Calculated properties

Hf2TiIn3 (Cmmm, No. 65); r²SCAN; elastic constant C44: 81.8 GPa; elastic constant C55: 82.3 GPa; elastic constant C66: 69.3 GPa
Sr2AuZn4Ga3 (P-4m2, No. 115); r²SCAN; elastic constant C11: 106 GPa; elastic constant C12: 18.5 GPa; elastic constant C13: 54.1 GPa; elastic constant C33: 94.6 GPa; elastic constant C44: 26.7 GPa; elastic constant C66: 21.6 GPa
KH3PO3F (P2_1/c, No. 14); r²SCAN; elastic constant C46: 0.6 GPa
Y3InSe6 (Cmc2_1, No. 36); r2SCAN+rVV10; elastic constant C11: 120 GPa; elastic constant C12: 30.6 GPa; elastic constant C13: 35.8 GPa; elastic constant C22: 97.2 GPa; elastic constant C23: 29.4 GPa; elastic constant C33: 121 GPa
ZrNb3Mn8 (Cm); r²SCAN; elastic constant C46: -3.3 GPa
Sr2PrSbO6 (P2_1/c, No. 14); r²SCAN; elastic constant C44: 64.6 GPa; elastic constant C55: 54.1 GPa; elastic constant C66: 82.0 GPa; elastic constant C15: -1.2 GPa; elastic constant C25: 11.6 GPa; elastic constant C35: -13.0 GPa
Hf2ON2 (P1, No. 1); r²SCAN; elastic constant C11: 378 GPa; elastic constant C12: 151 GPa; elastic constant C13: 151 GPa; elastic constant C22: 374 GPa; elastic constant C23: 154 GPa; elastic constant C33: 372 GPa
Sc4Hf (Cmmm, No. 65); r²SCAN; elastic constant C44: 25.6 GPa; elastic constant C55: 39.6 GPa; elastic constant C66: 43.4 GPa
Cu2Au2Se7 (P-1, No. 2); r2SCAN+rVV10; elastic constant C11: 33.3 GPa; elastic constant C12: 12.9 GPa; elastic constant C13: 23.0 GPa; elastic constant C22: 51.6 GPa; elastic constant C23: 14.7 GPa; elastic constant C33: 63.7 GPa
Ca2MnCrN4 (Pmmn, No. 59); r²SCAN (remark: elastically unstable); elastic constant C44: -28.3 GPa; elastic constant C55: 34.0 GPa; elastic constant C66: 70.0 GPa
C5H5CuN6O (P2_1/c, No. 14); r2SCAN+rVV10; elastic constant C44: 8.5 GPa; elastic constant C55: 20.9 GPa; elastic constant C66: 3.8 GPa; elastic constant C15: 31.3 GPa; elastic constant C25: 2.7 GPa; elastic constant C35: 16.1 GPa
Ca2NiCoSi4O12 (C2, No. 5); r2SCAN+U; elastic constant C44: 73.1 GPa; elastic constant C55: 51.9 GPa; elastic constant C66: 69.6 GPa; elastic constant C15: 21.6 GPa; elastic constant C25: 13.2 GPa; elastic constant C35: 23.9 GPa